Simulation summary

r²SCAN run on ordered Ta0.5Nb0.5O2 in Pmmm, no. 47, at a pressure of 9 GPa finished: volume = 11.4 Å³/atom
MACE-MPA-0 (machine-learned potential) run on Na2InScO4 in P-3m1 finished: volume = 15.2 Å³/atom